We ran r²SCAN on Co at the Σ13 (31-40)[0001] symmetric tilt grain boundary in hcp Ru (substituting for Ru 0.6 Å from the boundary plane, one solute atom per 0.83 nm²) (remark: this method missed its lab check) and found that its E_seg vs. substitutional solute in bulk Ru (E_seg < 0: segregation favored) is -0.63 eV.